Calculated properties

With r2SCAN+rVV10, we obtain for isolated Na atom on defective free-standing ML 1T-PtSe$_2$ (one V_Se, upper Se sublayer) (adsorption site on approach from below) an atoms-in-molecules (AIM) charge on Na of 0.89 e, a Hirshfeld magnetic moment of Na of 0.00 μ_B, a M$_{tot}$ of 1 μ_B, a r$_{min}$(Na–Se) of 2.87 angstrom and a r$_{min}$(Na–Pt) of 3.14 angstrom.

Calculations on one Cu atom on free-standing pristine monolayer h-BN, at 2% biaxial tension (at the first-order saddle point of the penetration path) with r2SCAN+rVV10 yield a sheet distortion energy (E$_{dist}$) of 10.12 eV.